* Hf3Sc3Ru4Ga2 in I4/mmm: PBEsol volume 16.8 Å³/atom
* monoclinic ordered Ga<sub>0.75</sub>Al<sub>0.25</sub>Sb in Cm, No. 8: LDA (remark: doubtful: the gap is so narrow that the bands may be crossed or inverted) calculated smallest direct gap 0.204 eV
* orthorhombic AuSb in Cmcm, No. 63: PBEsol resistivity at 300 K 14.7 μΩ cm
* WC-type MoN in P-6m2: PET-OMAD-S (machine-learned potential) elastic constant C44 97.25 GPa, Poisson's ratio (Hill average) 0.336, longitudinal speed of sound in a polycrystal 7.264 km/s, transverse speed of sound in a polycrystal 3.612 km/s, elastic Debye temperature 562.1 K